DFT results

gas-phase dissociation BF3(py)⁻ → BF2(py) + F⁻, py: pyridine by ωB97M-V//ωB97X-D3(BJ) (remark: not checked against measurements) → energy of dissociation at 0 K 3.35 eV
gas-phase dissociation Ga(C5Me5)Me2⁻ (rearranged) → Ga(C5Me5)Me + CH3⁻ by ωB97M-V//ωB97X-D3(BJ) (remark: not checked against measurements) → energy of dissociation at 0 K 3.03 eV
SiHBrI⁺ → SiBrI⁺ + H (gas phase) by ωB97M-V//ωB97X-D3(BJ) (remark: not checked against measurements) → energy of dissociation at 0 K 3.50 eV
gas-phase dissociation Ti(tBu)Cl3⁺ → Ti(tBu)Cl2 + Cl⁺ by ωB97M-V//ωB97X-D3(BJ) (remark: not checked against measurements; the ion is at best metastable) → energy of dissociation at 0 K 8.58 eV
gas-phase dissociation Al(vinyl)Cl2⁺ → AlCl2 + C2H3⁺ by ωB97M-V//ωB97X-D3(BJ) (remark: not checked against measurements) → energy of dissociation at 0 K 2.67 eV
gas-phase dissociation SH(NMe2)⁺ → S(NMe2) + H⁺ by ωB97M-V//ωB97X-D3(BJ) (remark: not checked against measurements) → energy of dissociation at 0 K 8.59 eV
the gas-phase dissociation BCl2(NH2)⁻ → BCl(NH2) + Cl⁻ by ωB97M-V//ωB97X-D3(BJ) (remark: not checked against measurements; the ion is at best metastable; a dipole-bound anion wouldn't show in this basis) → energy of dissociation at 0 K 0.95 eV
FeBr(CO)$_3$⁺ → CO⁺ + FeBr(CO)$_2$ (gas phase) by ωB97M-V//ωB97X-D3(BJ) (remark: not checked against measurements; far from the other functionals; a ground state's spin is unsure) → energy of dissociation at 0 K 7.30 eV
the gas-phase dissociation Te(NMe2)2⁺ → Te(NMe2) + NMe2⁺ by ωB97M-V//ωB97X-D3(BJ) (remark: not checked against measurements; a ground state's spin is unsure; the ion is taken intact, though it has a lower isomer) → energy of dissociation at 0 K 3.42 eV
gas-phase dissociation SiMe3(iBu)⁺ → SiMe2(iBu)⁺ + CH3 by ωB97M-V//ωB97X-D3(BJ) (remark: not checked against measurements) → energy of dissociation at 0 K 1.04 eV
gas-phase dissociation MnMe(CO)3⁻ → Mn(CO)3⁻ + CH3 by ωB97M-V//ωB97X-D3(BJ) (remark: not checked against measurements; the double hybrid and the other functionals disagree; a ground state's spin is unsure; spin-contaminated) → energy of dissociation at 0 K 2.55 eV
gas-phase dissociation GaMe2(AsH3)⁺ → GaMe(AsH3) + CH3⁺ by ωB97M-V//ωB97X-D3(BJ) (remark: not checked against measurements) → energy of dissociation at 0 K 5.95 eV
gas-phase dissociation AlF3(OMe2)⁻ (in loosely held pieces) → AlF2(OMe2) + F⁻ by ωB97M-V//ωB97X-D3(BJ) (remark: not checked against measurements; the ion is at best metastable; a dipole-bound anion wouldn't show in this basis) → energy of dissociation at 0 K 3.43 eV
gas-phase dissociation InCl(OMe)⁺ → In(OMe) + Cl⁺ by ωB97M-V//ωB97X-D3(BJ) (remark: not checked against measurements) → energy of dissociation at 0 K 7.23 eV
gas-phase fragmentation of the LaCl$_3$(AsH$_3$)⁻ anion to LaCl$_3$⁻ and neutral AsH$_3$ by ωB97M-V//ωB97X-D3(BJ) (remark: not checked against measurements) → energy of dissociation at 0 K 0.21 eV
gas-phase dissociation SrCp2⁻ → SrCp + Cp⁻ by ωB97M-V//ωB97X-D3(BJ) (remark: not checked against measurements) → energy of dissociation at 0 K 2.31 eV
gas-phase dissociation AlMe2(OSiH3)⁻ → AlMe2 + SiH3O⁻ by ωB97M-V//ωB97X-D3(BJ) (remark: not checked against measurements) → energy of dissociation at 0 K 2.78 eV
the gas-phase dissociation PO2H⁻ → P(O)H⁻ + O by ωB97M-V//ωB97X-D3(BJ) (remark: not checked against measurements) → energy of dissociation at 0 K 5.91 eV
the gas-phase dissociation WCl2(OH)⁻ → WCl(OH)⁻ + Cl by ωB97M-V//ωB97X-D3(BJ) (remark: not checked against measurements; a ground state's spin is unsure) → energy of dissociation at 0 K 4.25 eV
gas-phase elimination of an atomic fluorine anion from WHF$_4$⁻ to leave WHF$_3$ by ωB97M-V//ωB97X-D3(BJ) (remark: not checked against measurements) → energy of dissociation at 0 K 3.92 eV
reaction Ge(OH)$_2$⁺(g) → Ge(OH)⁺(g) + OH(g) by ωB97M-V//ωB97X-D3(BJ) (remark: not checked against measurements) → energy of dissociation at 0 K 1.57 eV
TeH(SiH$_3$)⁺ → SiH$_3$⁺ + TeH (gas phase) by ωB97M-V//ωB97X-D3(BJ) (remark: not checked against measurements) → energy of dissociation at 0 K 2.12 eV
anion fragmentation (GeF$_2$(NH$_2$)$_2$⁻ → GeF$_2$(NH$_2$) + NH$_2$⁻, gas phase) by ωB97M-V//ωB97X-D3(BJ) (remark: not checked against measurements) → energy of dissociation at 0 K 3.30 eV
the gas-phase dissociation NbF2Cl⁻ → NbF2⁻ + Cl by ωB97M-V//ωB97X-D3(BJ) (remark: not checked against measurements; a ground state's spin is unsure) → energy of dissociation at 0 K 4.61 eV
the gas-phase dissociation CF3SO3H⁺ → CF2SO2OH⁺ + F, parent molecule: trifluoromethanesulfonic acid by ωB97M-V//ωB97X-D3(BJ) (remark: not checked against measurements) → energy of dissociation at 0 K 2.71 eV
the gas-phase dissociation Ir(MeCp)(C2H4)⁺ → Ir(C2H4) + MeCp⁺ by ωB97M-V//ωB97X-D3(BJ) (remark: not checked against measurements; a ground state's spin is unsure) → energy of dissociation at 0 K 5.21 eV
gas-phase dissociation SnCl3(StBu)⁻ → SnCl3 + StBu⁻ by ωB97M-V//ωB97X-D3(BJ) (remark: not checked against measurements) → energy of dissociation at 0 K 2.84 eV
the gas-phase dissociation SnCl2(NH2)2⁺ → SnCl2(NH2)⁺ + NH2 by ωB97M-V//ωB97X-D3(BJ) (remark: not checked against measurements) → energy of dissociation at 0 K 1.74 eV
gas-phase dissociation SnCl2(OtBu)⁺ → SnCl(OtBu)⁺ + Cl by ωB97M-V//ωB97X-D3(BJ) (remark: not checked against measurements; the ion is at best metastable) → energy of dissociation at 0 K 2.79 eV
LaCl$_2$(SH)⁺ → LaCl(SH)⁺ + Cl (gas phase) by ωB97M-V//ωB97X-D3(BJ) (remark: not checked against measurements) → energy of dissociation at 0 K 2.17 eV
gas-phase dissociation Si(OH)2(OMe)⁺ → Si(OH)2 + OCH3⁺ (rearranged) by ωB97M-V//ωB97X-D3(BJ) (remark: not checked against measurements) → energy of dissociation at 0 K 3.44 eV
the gas-phase dissociation AsOF2⁺ → AsOF⁺ + F by ωB97M-V//ωB97X-D3(BJ) (remark: not checked against measurements) → energy of dissociation at 0 K 2.63 eV